Calculated properties

| Crystal | Symmetry | Method | Result |
|---|---|---|---|
| LaNdOs₂P₂O₂ | P4mm | DFT-r2SCAN | dNN(Nd–O) 2.34 Å; dNN(Os–P) 2.34 Å; dNN(La–O) 2.36 Å |
| YNiRhGe2 | P4/nmm | DFT-r2SCAN | magnitude of e²qQ/h at the Ni site 5.69 MHz; highest-frequency Ni NQR line 2.85 MHz |
| C20H12FeN8Pd | P-1 | r2SCAN+rVV10 | incompressibility 25 GPa |
| Ba2PtGa | P21/m | DFT-r2SCAN | electric field gradient Vzz at Ga 4.63 ×10²¹ V/m²; EFG asymmetry parameter η at the Ga site 0.74; magnitude of e²qQ/h at the Ga site 19.1 MHz; highest-frequency Ga NQR line 10.4 MHz |